the bond-breaking step that turns adsorbed CoH(PF2)(PF3) into adsorbed Co(PF2)(PF3) plus hydrogen adatom on Al/Co-terminated CoAl(110) was studied in rev-vdW-DF2, where its Co-H bond length in the transition state (breaking bond) equals 2.21 Å, its absolute value of the transition-state imaginary frequency, frozen slab equals 499 cm⁻¹, its net Bader charge on the adsorbate in the activated complex equals -0.81 e and its ZPE correction to the forward barrier equals -0.07 eV. Within rev-vdW-DF2, the elementary step CoH(PF3)3* + * → Co(PF3)3* + H* on CoSi2(111) with Si termination is found to have a Co-H bond length in the transition state (breaking bond) of 2.31 Å, an absolute value of the transition-state imaginary frequency, frozen slab of 54 cm⁻¹, a net Bader charge on the adsorbate in the activated complex of -0.63 e and a ZPE correction to the forward barrier of -0.02 eV.